Computed values

r2SCAN gives a neutral Ag vacancy in CaAgBi [Cmc21] (24-atom cell) a theoretical gap between filled and empty levels of 0.000 eV.